Simulation summary

At the HSE06 level, near-interfacial V_O in an amorphous HfO2/InGaZn4O7 bilayer, both layers amorphous (5.5 Å into the amorphous InGaZn4O7 from interface 1, at a site bonded to 1 In + 3 Zn, Fermi level at the VBM of amorphous InGaZn4O7, against O2 molecules) (remark: one site in one model; not checked against measurements) shows a formation energy (charge 0) of 3.71 eV.
According to rev-vdW-DF2, adsorbed BH2 on W(110) (remark: this method missed its lab check) has a formation energy (against BH3(g) and H2(g)) of -2.65 eV.